Computed values

monoclinic LuTlGeS3 [No. 11] by r²SCAN+rVV10 => electron effective mass 0.50 m₀
tetragonal EuRb2Cl4 [No. 139] by r²SCAN+rVV10 => electron effective mass 0.46 m₀
tetragonal NbAgK2O4 [No. 82] by r2SCAN meta-GGA => electron effective mass 0.81 m₀
orthorhombic ordered RbI0.75Cl0.25 [No. 65] by r²SCAN+rVV10 => electron effective mass 0.37 m₀
monoclinic ordered Na0.5Li0.5ZnCl3 [No. 15] by r²SCAN+rVV10 => electron effective mass 0.49 m₀
CsCoBr3 [C2/m] by r²SCAN+U+rVV10 => electron effective mass 27.00 m₀
NdUH2Br4 [P-6m2] by r²SCAN+rVV10 => electron effective mass 12.00 m₀
C10H12INO6S [P1] by r²SCAN+rVV10 => electron effective mass 5.60 m₀